Simulation summary

| Crystal | Case | Functional | Remark | Result |
|---|---|---|---|---|
| one N atom replacing one O atom in a-Ga2O3 | in place of an O atom that had three Ga nearest neighbors at 1.81, 1.87 and 1.92 Å | HSE06 (relaxed in HSE06) | a learned potential made the glass; not checked against measurements, and a related check on crystals missed; the RPA puts such levels lower in energy; one site in one model | (+/-) thermodynamic transition level below the conduction band edge 1.73 eV |
| peroxide center from intrinsic hole trapping (q = +2) in amorphous indium-gallium-zinc oxide with a metal atom ratio of 5:1:6 | on atoms up to a few Å from an O site at the VB top, whose original bonds measured 1.96, 1.98 and 2.00 Å to Zn and 2.15 Å to In | HSE06 hybrid DFT | a learned potential made the glass; not checked against measurements, and a related check on crystals missed; one site in one model | (2+/0) thermodynamic transition level below the conduction band edge 1.42 eV; (2+/0) thermodynamic transition level above the valence band edge 0.80 eV |
| substitutional nitrogen impurity (N_O) in an amorphous oxide of In and Ga in the atomic ratio 1:1 | site: O, original bonds: O–Ga 1.88 Å, O–Ga 1.90 Å, O–In 2.18 Å | HSE06 hybrid DFT | a learned potential made the glass; not checked against measurements, and a related check on crystals missed; the RPA puts such levels lower in energy; one site in one model; may include the glass's own relaxation | (+/-) thermodynamic transition level below the conduction band edge 0.65 eV |
| interstitial O2 molecule in 1:4:1 amorphous In-Ga-Zn oxide (ratio In:Ga:Zn) | site: beside a void, form at q = 0: triplet O2, metal bonds: none on either O | HSE06 (relaxed in HSE06) | a learned potential made the glass; not checked against measurements, and a related check on crystals missed; one site in one model | (0/2-) thermodynamic transition level below the conduction band edge 0.39 eV; (0/-) thermodynamic transition level below the conduction band edge 0.13 eV; (-/2-) thermodynamic transition level below the conduction band edge 0.64 eV |
| substitutional nitrogen impurity (N_O) in an amorphous oxide of Ga and Zn in the atomic ratio 5:1 | in place of an O atom that had three Ga nearest neighbors at 1.83, 1.84 and 1.92 Å | HISS | a learned potential made the glass; not checked against measurements, and a related check on crystals missed; one site in one model | (+/-) thermodynamic transition level below the conduction band edge 2.50 eV; (+/-) thermodynamic transition level above the valence band edge 1.82 eV |
| an interstitial O2 molecule in amorphous Ga-Zn oxide (Ga:Zn = 1:5) | at a site beside a void where it rests at charge 0 as a triplet O2 molecule, with O bonded to Zn at 2.40 Å, and O bonded to no metal | DD-PBE0 | a learned potential made the glass; not checked against measurements, and a related check on crystals missed; one site in one model | (0/2-) thermodynamic transition level below the conduction band edge 1.41 eV; (0/-) thermodynamic transition level below the conduction band edge 1.61 eV; (-/2-) thermodynamic transition level below the conduction band edge 1.21 eV |
| single H substituting for one O in amorphous In–Zn oxide of composition In:Zn = 1:3 | avg. over sites | r2SCAN meta-GGA | a learned potential made the glass; not checked against measurements; the RPA puts such levels lower in energy; some of its traps are shallow in r2SCAN, and may ionise in a larger cell | (+/-) thermodynamic transition level below the conduction band edge -1.21 eV; (+1/-1) charge transition level below the conduction band minimum, after any downhill hop in each charge state -1.26 eV |
| O_i in amorphous InGaZnO4 generated with a cooling rate of 3 K/ps | at a site where it rests at charge 0 as a peroxide ion, with O bonded to Ga at 1.98 Å, In at 2.39 Å, In at 2.48 Å, and O bonded to Zn at 2.09 Å, Zn at 2.12 Å, Ga at 2.13 Å | DD-PBE0 | a learned potential made the glass; not checked against measurements, and a related check on crystals missed; one site in one model; includes a lasting rearrangement of the glass | (0/2-) thermodynamic transition level below the conduction band edge 1.16 eV; (0/2-) thermodynamic transition level above the valence band edge 2.43 eV |
| substitutional nitrogen impurity (N_O) in an amorphous oxide of In and Zn in the atomic ratio 1:2 | at the oxygen site with four indium nearest neighbours at 2.11, 2.13, 2.26 and 2.32 Å prior to defect formation | r2SCAN meta-GGA | a learned potential made the glass; not checked against measurements, and a related check on crystals missed; the RPA puts such levels lower in energy; one site in one model; includes a lasting rearrangement of the glass | (+/-) thermodynamic transition level below the conduction band edge 0.45 eV |
| substitutional nitrogen impurity (N_O) in an amorphous oxide of Ga and Zn in the atomic ratio 1:2 | site: O, original bonds: O–Ga 1.86 Å, O–Ga 1.87 Å, O–Zn 2.00 Å | DD-PBE0 | a learned potential made the glass; not checked against measurements, and a related check on crystals missed; one site in one model | (+/-) thermodynamic transition level below the conduction band edge 1.71 eV; (+/-) thermodynamic transition level above the valence band edge 2.31 eV |
| substitutional nitrogen impurity (N_O) in an amorphous oxide of In and Zn in the atomic ratio 5:1 | at the oxygen site with four indium nearest neighbours at 2.08, 2.13, 2.17 and 2.27 Å prior to defect formation | r2SCAN meta-GGA | a learned potential made the glass; not checked against measurements, and a related check on crystals missed; the RPA puts such levels lower in energy; one site in one model | (+/-) thermodynamic transition level below the conduction band edge 0.39 eV |
| free-standing hexagonal BN monolayer with one B atom replaced by Si | - | r2SCAN+rVV10 | the conduction band edge is a weakly bound state; such values missed their lab check | (+/0) thermodynamic transition level below the conduction band edge 4.15 eV; (0/-) thermodynamic transition level below the conduction band edge 1.30 eV |
| oxygen vacancy in amorphous In–Ga–O (In:Ga = 1:5) | mean of the samples | DD-PBE0 | a learned potential made the glass; not checked against measurements | energy of the conduction band minimum relative to the (+2/0) transition level, between each charge state's most favourable site 0.53 eV |
| interstitial molecular O2 in amorphous indium gallium oxide (In:Ga = 2:1) | at a site beside a void where it rests at charge 0 as a triplet O2 molecule, with O bonded to Ga at 2.33 Å, and O bonded to In at 2.41 Å | r2SCAN meta-GGA | a learned potential made the glass; not checked against measurements, and a related check on crystals missed; one site in one model | (0/-) thermodynamic transition level below the conduction band edge 0.89 eV |
| interstitial O in amorphous In-Ga-Zn oxide (In:Ga:Zn = 4:1:1) | at a site where it rests at charge 0 as a peroxide ion, with O bonded to Ga at 1.89 Å, In at 2.26 Å, and O bonded to Zn at 1.98 Å, In at 2.21 Å, Ga at 2.21 Å | HSE06 hybrid DFT | a learned potential made the glass; not checked against measurements, and a related check on crystals missed; the RPA puts such levels lower in energy; one site in one model; includes a lasting rearrangement of the glass | (0/2-) thermodynamic transition level below the conduction band edge 1.05 eV |
| V_O in a-In-Ga-Zn-O (In:Ga:Zn = 2:1:1) | number of atoms: 171, sample index: 5 | HSE06 hybrid DFT | a learned potential made the glass; not checked against measurements; the RPA puts such levels lower in energy; corrected for the glass's own relaxation | energy of the conduction band minimum relative to the (+2/0) transition level, between each charge state's most favourable site 0.06 eV |